Computed values

At the LDA level, orthorhombic SrSnZnSb2 in Cmc2_1 shows a DOS near EF (about ±0.4 eV) of 0.177 states/eV per atom. At the TM level, a titanium-on-scandium substitution in cubic LaScZn4 in F-43m (sublattice concentration 1/4) shows a DOS near EF (about ±0.4 eV) of 0.684 states/eV per atom, a spin polarization near EF of 11.02 %, a net spin magnetisation per cell of 2.015 μ_B and a maximum spin magnetic moment on a single atom of 1.133 μ_B. At the HSE level, SnSb3 in Pmm2 (remark: doubtful: the cell may not be fully relaxed) shows a DOS near EF (about ±0.4 eV) of 0.415 states/eV per atom. At the GGA-PBEsol level, a zinc-on-silver substitution in orthorhombic K3Ag2F7 in Ccce (sublattice concentration 1/4) shows a DOS near EF (about ±0.4 eV) of 0.236 states/eV per atom. According to SCAN, a neutral Pd vacancy in SrPd4Ag in F-43m (24-atom cell) has a DOS near EF (about ±0.4 eV) of 0.627 states/eV per atom. According to vdW-DF-C09, a neutral Rh interstitial in Ba6RhSb2 in P31m (27-atom cell) has a DOS near EF (about ±0.4 eV) of 0.647 states/eV per atom. At the vdW-DF-cx level, cubic NiRh3Al8 in Pm-3m shows a DOS near EF (about ±0.4 eV) of 0.452 states/eV per atom. At the SOGGA level, Ga substituting for Zn in La6Ru2Zn in C2/m (1 in 4) shows a DOS near EF (about ±0.4 eV) of 1.015 states/eV per atom. At the r²SCAN level, rhombohedral MnFeBr4 in R-3m shows a DOS near EF (about ±0.4 eV) of 0.375 states/eV per atom, a spin polarization near EF of -99.99 % and a maximum spin magnetic moment on a single atom of 4.598 μ_B. According to HSE, monoclinic Nb5PdSe8 in Pm (long dopant–dopant distance) has a DOS near EF (about ±0.4 eV) of 0.275 states/eV per atom. According to HSE06+D3(BJ), an arsenic-on-selenium substitution (site 2 of 2) in trigonal Ti3S4Se2 in P3m1 (sublattice concentration 1/8) has a DOS near EF (about ±0.4 eV) of 0.137 states/eV per atom. At the HSE level, tetragonal La3V2N6 in I4/mmm shows a DOS near EF (about ±0.4 eV) of 0.158 states/eV per atom. At the HSE12s level, hexagonal Ru7Ir3 in P-6m2 shows a DOS near EF (about ±0.4 eV) of 0.691 states/eV per atom. At the HSE level, GaGe2Sb in I-42d shows a DOS near EF (about ±0.4 eV) of 0.020 states/eV per atom. At the GGA-PBEsol level, triclinic La3NiCu3 in P-1 shows a DOS near EF (about ±0.4 eV) of 0.758 states/eV per atom. According to GGA-PBEsol, In substituting for Ge in Ni9Ge2As in P4/mmm (1 in 8) (remark: doubtful: the average over energy may be far from the value at the Fermi level itself, and can even change the other way) has a DOS near EF (about ±0.4 eV) of 0.655 states/eV per atom.